CH3CH2CH3 adsorbed on the Si-terminated (10-11) surface of hexagonal MoSi2 by rev-vdW-DF2 (remark: this method missed its lab check on binding energies) => harmonic free energy of adsorption at 10 Pa (200 °C) 0.73 eV, harmonic free energy of adsorption at 10 Pa (300 °C) 0.94 eV, harmonic free energy of adsorption at 10 Pa (400 °C) 1.15 eV
AlH3 adsorbed on Al-terminated γ-TiAl(110) by RPBE//rev-vdW-DF2 (remark: the same calculation in rev-vdW-DF2 missed its lab check on binding energies) => harmonic free energy of adsorption at 10 Pa (200 °C) -0.38 eV, harmonic free energy of adsorption at 10 Pa (300 °C) -0.13 eV, harmonic free energy of adsorption at 10 Pa (400 °C) 0.11 eV